Computed values

According to PET-OMAD-S (machine-learned potential), SrZn5 in F-43m has a formation energy of 0.0 eV/atom.

According to HSE03, triclinic Sc1 Se1 Te1 in P1 has a computed band gap of 0.0 eV.

At the HSE06 level, orthorhombic ordered Cd0.25Zn0.75S0.5Se0.5 in Amm2 shows a volume of 23 Å³/atom.

At the HSE06 level, YSc2InN4 in I-4m2 (-2.4% biaxial strain in the (001) plane, other dimensions held) shows a computed band gap of 1.7 eV.

According to PET-MAD-S 1.6 (machine-learned potential), orthorhombic rubidium gold iodide Rb3AuI2 in Immm has a lowest optical phonon at the zone centre (negative if imaginary) of 28.45 cm⁻¹.

At the rVV10 level, CoV2S6 in C2/m (on the lattice of MnV2S6) shows a net magnetic moment of 0.1 μB/atom.

According to PBEsol, SrLaGa2 in Amm2 has a bulk modulus of 40 GPa.

According to r2SCAN, rhombohedral ordered In1.5Ga0.5Se3 in R3 (with the lattice vectors of In3GaS6) (remark: without LO-TO splitting) has a highest zone-center phonon frequency of 283 cm-1.